{"compound": "complexation reaction [Cu(H2O)4]⁺ + C2O4²⁻ → [Cu(C2O4)(H2O)]⁻ + 3 H2O in water", "system": "ligand, in any protonation state: oxalate", "method": "r2SCAN-D4/SMD//B3LYP-D4 with 12 explicit outer waters", "remark": "the same calculation in ωB97M-V/SMD missed its lab check; the method's mean absolute error on like measurements is 1.9 log units", "log10 of the binding constant at 25 °C": 3.8}
{"compound": "free pair of neutral boron and fluorine atoms", "system": "state: lowest found, energy reference: free atoms", "method": "scalar-relativistic ωB97M-V", "remark": "not checked against measurements", "interaction energy (0.25 Å apart) [eV]": 703.4, "interaction energy (0.3 Å apart) [eV]": 481.1, "interaction energy (0.35 Å apart) [eV]": 349.2, "interaction energy (0.4 Å apart) [eV]": 260.9, "interaction energy (0.45 Å apart) [eV]": 192.6, "interaction energy (0.5 Å apart) [eV]": 139.3}